Simulation summary

crystal, case, method, density of states within about 0.2 eV of the Fermi level [states/eV per atom]
LaCd, "(110) film, about 11 Å thick", PBEsol, 1.140